Simulation summary

crystal & symmetry & system & theory & remark & surface energy σ [J m⁻²] \\
\hline
Y2Mo2Ge2C(100) surface & C2/m, no. 12 & 13.7 Å thick & DFT (LDA) & doubtful: it includes the strain energy of another functional's geometry & 2.56 \\